Compound; Symmetry; System; Functional; Remark; Formation energy [eV]
In5Ga2As2Sb5; R3m; neutral Sb vacancy (site 3 of 5), 42-atom cell, from the pure elements; vdW-DF2; doubtful: it includes the strain energy of another functional's geometry; 0.25